DFT results

Crystal, Space group, Method, Computed band gap [eV]
LaBiO2IBr, Imm2, sX-LDA, 2.46